Calculated properties

Q: What does LAK ΔSCF on r²SCAN geometries give for an In atom (with a share of the trapped electrons; neighbours O at 2.06, 2.14 and 2.25 Å; nearest metal Ga at 2.68 Å; 2.27 Å from the defect) at an O vacancy (charge 0; the missing O was bonded to 1 In, 1 Ga and 2 Zn; nearest metals Ga at 1.8 Å, In at 2.3 Å, Zn at 2.5 Å, Zn at 2.5 Å and Zn at 3.2 Å) in amorphous InGaZnO4 (remark: not checked against measurements; a learned potential made the glass)?
A: The core-level In 3d binding-energy shift (relative to its element's mean in the defect-free film) is 0.07 eV.

Task: estimate the r²SCAN ΔSCF result for an In atom (neighbours O at 2.09, 2.10, 2.15, 2.17 and 2.27 Å; H at 2.13 Å; nearest metal Ga at 3.02 Å; 2.13 Å from the defect) at interstitial H (charge -1; as H on metal; nearest metals In at 2.1 Å, In at 2.2 Å, In at 2.2 Å, In at 2.9 Å and Zn at 2.9 Å) in amorphous In-Ga-Zn oxide (In:Ga:Zn = 5:1:6) (remark: not checked against measurements; a learned potential made the glass; usually not the lowest form at this charge; without the cell's charged background, about 0.2 eV higher per unit of positive charge).
Answer: core-level In 3d binding-energy shift (relative to its element's mean in the defect-free film) -0.11 eV

Task: estimate the r²SCAN ΔSCF result for As on O's site in bixbyite In2O3 (Ia-3) (charge +1, atom: In with 4 O at 2.08 to 2.18 Å and 1 As at 2.40 Å, 2.4 Å from the defect) (remark: such values missed their lab check, which had only other elements).
Answer: core-level In 3d binding-energy shift (relative to the same site in the perfect crystal) 0.34 eV, core-level In 3d binding-energy shift (relative to the mean over In's sites in the perfect crystal) 0.35 eV, initial-state part of the In 3d shift (relative to the same site in the perfect crystal) 0.71 eV and final-state (screening) part of the In 3d shift (relative to the same site in the perfect crystal) -0.37 eV

Q: What does LAK ΔSCF on r²SCAN geometries give for an In atom (with a share of the trapped electrons; neighbours O at 2.07, 2.09, 2.09 and 2.31 Å; nearest metal Ga at 2.79 Å; 1.86 Å from the defect) at an O vacancy (charge 0; the missing O was bonded to 3 In and 1 Ga; nearest metals Ga at 1.6 Å, In at 1.9 Å, In at 2.4 Å, In at 2.5 Å and In at 3.7 Å) in a-InGaO (In:Ga = 3:1) (remark: not checked against measurements; a learned potential made the glass)?
A: The core-level In 3d binding-energy shift (relative to its element's mean in the defect-free film) is -0.33 eV.

Task: estimate the r²SCAN ΔSCF result for an In atom (neighbours O at 2.13, 2.16, 2.22, 2.24, 2.29 and 2.32 Å; nearest metal Zn at 3.01 Å) in a-InZnO (In:Zn = 1:3) (pristine, quenched model 3) (remark: not checked against measurements; a learned potential made the glass).
Answer: core-level In 3d binding-energy shift (relative to its element's mean in the defect-free film) 0.06 eV

Q: What does LAK ΔSCF on r²SCAN geometries give for an In atom (with a share of the trapped electrons; neighbours O at 2.15, 2.23, 2.31, 2.48, 2.56 and 2.58 Å; nearest metal In at 2.87 Å; 3.04 Å from the defect) at interstitial H (charge -1; as a hydroxyl; nearest metals In at 2.7 Å, In at 2.7 Å, Ga at 2.9 Å, In at 3.0 Å and In at 3.0 Å) in a-InGaO (In:Ga = 1:1) (remark: not checked against measurements; a learned potential made the glass; metals trap two of the electrons, and in HSE06 such forms are almost never as stable as charge +1; without the cell's charged background, about 0.2 eV higher per unit of positive charge)?
A: The core-level In 3d binding-energy shift (relative to its element's mean in the defect-free film) is -0.36 eV.

Task: estimate the LAK ΔSCF on r²SCAN geometries result for an In atom (with a share of the trapped electrons; neighbours O at 2.13, 2.18, 2.18 and 2.45 Å; nearest metal In at 2.80 Å; 5.24 Å from the defect) at interstitial H (charge -1; as a hydroxyl; nearest metals In at 2.6 Å, In at 2.6 Å, Zn at 2.7 Å, In at 2.7 Å and Zn at 2.7 Å) in a-InZnO (In:Zn = 1:1) (remark: not checked against measurements; a learned potential made the glass; the structure isn't a minimum in HSE06; it may ionize in a larger cell; metals trap two of the electrons, and in HSE06 such forms are almost never as stable as charge +1; includes a lasting rearrangement of the glass; without the cell's charged background, about 0.2 eV higher per unit of positive charge).
Answer: core-level In 3d binding-energy shift (relative to its element's mean in the defect-free film) -0.56 eV

Q: What does PBEsol ΔSCF on HSE06 geometries give for an In atom (bonded to 7 O at 2.07 to 2.48 Å; 6.4 Å into the amorphous InGaZnO4 from the interface) in a stack of amorphous SiO2/amorphous InGaZnO4 heterostructure (remark: atoms' shifts narrowly missed their lab check; one small model of the interface)?
A: The core-level In 3d binding-energy shift (relative to the mean line inside the amorphous InGaZnO4) is 0.00 eV, the initial-state part of the In 3d shift (relative to the mean line inside the amorphous InGaZnO4) is 0.01 eV and the final-state (screening) part of the In 3d shift (relative to the mean line inside the amorphous InGaZnO4) is -0.01 eV.